Calculated properties

compound  space group  case  theory  remark  result
orthorhombic chromium carbide Cr$_3$C  Pnma  (010) facet, 9.9 Å thick  HSE06  -  electronic density of states near the Fermi level (within about 0.2 eV) 0.580 states/eV per atom
rhombohedral Ga$_4$BP$_4$Sb  R3m  (11$\bar{2}$0) facet, 5.7 Å thick  PBEsol  -  electronic density of states near the Fermi level (within about 0.2 eV) 0.129 states/eV per atom
rhombohedral Nb-Co-Ni-Ag compound NbCoNi$_3$Ag  R3m  -  PET-OMat-S (machine-learned potential)  -  formation energy from the elements -0.08 eV atom⁻¹
monoclinic ordered InSe$_{0.75}$S$_{0.25}$  P2/m  -  rVV10  without LO-TO splitting  top zone-centre optical mode 258 cm⁻¹
orthorhombic potassium copper sulfide KCuS  Pnma  -  PET-OMat-S (machine-learned potential)  -  Voigt–Reuss–Hill shear modulus 5.52 GPa; modulus of elasticity (Hill average) 14.98 GPa; Poisson's ratio (Hill) 0.357; polycrystalline longitudinal sound velocity 3.155 km/s; transverse acoustic velocity v$_T$ in polycrystalline form 1.488 km/s; θ$_D$ from elastic constants 160.6 K
tetragonal barium silver arsenide BaAg$_4$As$_2$  P4$_2$/mnm  (001) facet, 10.7 Å thick  vdW-DF2  -  work function φ 3.77 eV
rhombohedral Nb-Ru-Sn compound Nb$_2$Ru$_3$Sn$_2$  R3m  neutral ruthenium interstitial, vs. pure elements, 28 atoms/cell  PBEsol  -  formation energy 0.58 eV
scheelite-type hafnium germanate  -  -  DSH  -  computed width of the largest electronic gap close to E$_F$ 7.437 eV; computed ε(lowest unoccupied) − ε(highest occupied) 7.437 eV
tetragonal FeSr$_2$O$_3$Br  P4/nmm  -  HSE06+D3(BJ)  -  maximum local spin moment 4.157 μB
monoclinic Ge$_3$SiC  Cm  (010) facet, 5.5 Å thick  r2SCAN  -  ionization potential 4.73 eV
orthorhombic cesium rubidium palladium selenide CsRbPdSe$_2$  Imm2  (100) facet, 15.3 Å thick  TASK  -  computed direct band gap 0.363 eV
rhombohedral tantalum vanadium carbide Ta$_6$VC$_7$  R$\bar{3}$m  niobium substitutional on tantalum (site 3 of 3), 16.7% Nb substitution  r2SCAN+SOC  -  electronic density of states near the Fermi level (within about 0.4 eV) 0.352 states/eV per atom